Computed values

Co4ZrSc [No. 216] / r2SCAN / optical reflectivity R at 450 nm: 59 % / optical reflectivity R at 550 nm: 60 % / optical reflectivity R at 633 nm: 60 % / optical reflectivity R at 650 nm: 62 %
Ga2CuBaSi [No. 44] / r2SCAN / optical reflectivity R at 450 nm: 55 % / optical reflectivity R at 550 nm: 55 % / optical reflectivity R at 633 nm: 49 % / optical reflectivity R at 650 nm: 48 %
Al4RuSc2Ge2 [No. 139] / r2SCAN / optical reflectivity R at 450 nm: 45 % / optical reflectivity R at 550 nm: 46 % / optical reflectivity R at 633 nm: 45 % / optical reflectivity R at 650 nm: 46 %
Au2CaGe2 [No. 139] / r2SCAN / optical reflectivity R at 450 nm: 54 % / optical reflectivity R at 550 nm: 45 % / optical reflectivity R at 633 nm: 40 % / optical reflectivity R at 650 nm: 40 %
YRuGa4 [P21/m] / r2SCAN / optical reflectivity R at 450 nm: 56 % / optical reflectivity R at 550 nm: 56 % / optical reflectivity R at 633 nm: 57 % / optical reflectivity R at 650 nm: 57 %
Sc2Mg2Ag2CdTl [P-4m2] / r2SCAN / optical reflectivity R at 450 nm: 46 % / optical reflectivity R at 550 nm: 37 % / optical reflectivity R at 633 nm: 48 % / optical reflectivity R at 650 nm: 50 %
Ba4N12Te [No. 148] / r2SCAN / optical reflectivity R at 450 nm: 13 % / optical reflectivity R at 550 nm: 23 % / optical reflectivity R at 633 nm: 29 % / optical reflectivity R at 650 nm: 29 %
RuMgLa2Ba [No. 123] / r2SCAN / optical reflectivity R at 450 nm: 48 % / optical reflectivity R at 550 nm: 54 % / optical reflectivity R at 633 nm: 56 % / optical reflectivity R at 650 nm: 58 %
AgNiMg4La2 [No. 38] / r2SCAN / optical reflectivity R at 450 nm: 60 % / optical reflectivity R at 550 nm: 65 % / optical reflectivity R at 633 nm: 66 % / optical reflectivity R at 650 nm: 65 %
AuPd2Mn [No. 123] / r2SCAN / optical reflectivity R at 450 nm: 63 % / optical reflectivity R at 550 nm: 62 % / optical reflectivity R at 633 nm: 58 % / optical reflectivity R at 650 nm: 56 %
IrRhLa2 [No. 11] / r2SCAN / optical reflectivity R at 450 nm: 56 % / optical reflectivity R at 550 nm: 59 % / optical reflectivity R at 633 nm: 59 % / optical reflectivity R at 650 nm: 59 %
Ni2La2GeSi [No. 187] / r2SCAN / optical reflectivity R at 450 nm: 43 % / optical reflectivity R at 550 nm: 46 % / optical reflectivity R at 633 nm: 47 % / optical reflectivity R at 650 nm: 48 %
Pd4AuTe [Cmmm] / r2SCAN / optical reflectivity R at 450 nm: 55 % / optical reflectivity R at 550 nm: 62 % / optical reflectivity R at 633 nm: 62 % / optical reflectivity R at 650 nm: 62 %
RhRuTiSc [No. 99] / r2SCAN / optical reflectivity R at 450 nm: 50 % / optical reflectivity R at 550 nm: 49 % / optical reflectivity R at 633 nm: 50 % / optical reflectivity R at 650 nm: 50 %
Fe5Ti4Hf [No. 123] / r2SCAN / optical reflectivity R at 450 nm: 60 % / optical reflectivity R at 550 nm: 58 % / optical reflectivity R at 633 nm: 59 % / optical reflectivity R at 650 nm: 58 %
Al8ZnPd2 [No. 12] / r2SCAN / optical reflectivity R at 450 nm: 72 % / optical reflectivity R at 550 nm: 67 % / optical reflectivity R at 633 nm: 67 % / optical reflectivity R at 650 nm: 68 %